DFT results

| formula | symmetry | functional | result |
|---|---|---|---|
| Mg4CdHgZn2Se8 | Pm | HSE | density 4.646 g/cm³; mean distance to the nearest neighbour 2.547 Å; lattice constant a 7.262 Å; lattice constant b 4.195 Å; lattice constant c 13.97 Å; β of the conventional cell 99.99 ° |
| Ru-Cd compound RuCd6 | Fm-3m, No. 225 | r²SCAN | density 8.930 g/cm³; mean distance to the nearest neighbour 2.943 Å; lattice constant a 8.324 Å; mean distance from Cd to its 10 nearest neighbours 2.943 Å |
| V-Ru-Ir-Rh compound V2RuIrRh8 | C2/m, No. 12 | r²SCAN | density 12.41 g/cm³; mean distance to the nearest neighbour 2.636 Å; lattice constant a 7.573 Å; lattice constant b 7.583 Å; lattice constant c 5.984 Å; β of the conventional cell 108.5 ° |
| Ba2SrPbO5 | P-42m | HSE | density 5.930 g/cm³; mean distance to the nearest neighbour 2.308 Å; lattice constant a 5.839 Å; lattice constant c 5.334 Å; mean distance from Ba to its 6 nearest neighbours 2.739 Å; mean distance from Sr to its 6 nearest neighbours 2.610 Å |
| Zr-Ta-W compound Zr3TaW8 | P3m1, No. 156 | r²SCAN | density 14.63 g/cm³; mean distance to the nearest neighbour 2.805 Å; lattice constant a 5.388 Å; lattice constant c 8.693 Å; mean distance from Ta to its 16 nearest neighbours 3.168 Å; mean distance from Zr to its 16 nearest neighbours 3.182 Å |
| ordered CsO4I0.5Br0.5 | I-4m2, No. 119 | HSE | density 3.761 g/cm³; mean distance to the nearest neighbour 1.937 Å; lattice constant a 5.977 Å; lattice constant c 14.85 Å; mean distance from Br to its 4 nearest neighbours 1.616 Å; mean distance from I to its 4 nearest neighbours 1.759 Å |
| Cs2ZnSnSe4 (cesium zinc tin selenide) | I-42m, No. 121 | HSE | density 4.781 g/cm³; mean distance to the nearest neighbour 2.785 Å; lattice constant a 8.729 Å; lattice constant c 6.981 Å; mean distance from Se to its 2 nearest neighbours 2.550 Å |
| Cs2K3CuBi2 | R3m | HSE | density 4.327 g/cm³; mean distance to the nearest neighbour 3.311 Å; lattice constant a 6.243 Å; lattice constant c 29.50 Å; mean distance from Cs to its 8 nearest neighbours 3.921 Å; mean distance from K to its 8 nearest neighbours 3.868 Å |